Q: What does r2SCAN give for chalcopyrite LiInS2 in I-42d?
A: The calculated band gap Eg is 2.74 eV.
In experiments on LiInS2 (Pna21), the band gap is 3.59 eV (298 K).